## Cu2In (Cmcm), +1.5% biaxial strain in the (001) plane
HISS results
electronic DOS in a window of about ±0.2 eV centered on the Fermi energy: 0.212 states/eV per atom
E(ε) − E(0): 2.317 meV per atom
mean in-plane stress σ∥ (positive = tensile): 1.526 GPa

## Au2Ga2MgSr (P-3m1)
r2SCAN+SOC results
electronic DOS in a window of about ±0.2 eV centered on the Fermi energy: 0.332 states/eV per atom